Calculated properties

MgTi2C (R3m), (11-20) surface, 4.6 Å film | r2SCAN | mean nearest-neighbour distance: 2.273 Å | slab thickness between the outermost nuclei: 3.019 Å | shortest interatomic contact: 2.001 Å
trigonal Pd$_2$Ga$_2$Al (0001) surface (P$\bar{3}$m1), 10.3 Å film | r2SCAN | mean nearest-neighbour distance: 2.528 Å | slab thickness between the outermost nuclei: 8.584 Å | shortest interatomic contact: 2.505 Å
monoclinic Sr$_4$RhAg (010) surface (C2/c), 14.4 Å film | r2SCAN | mean nearest-neighbour distance: 3.141 Å | slab thickness between the outermost nuclei: 12.22 Å | shortest interatomic contact: 3.035 Å
orthorhombic SnO (010) surface (P2$_1$2$_1$2$_1$), 10.9 Å film | HSE06 | mean nearest-neighbour distance: 2.042 Å | slab thickness between the outermost nuclei: 10.15 Å | shortest interatomic contact: 1.972 Å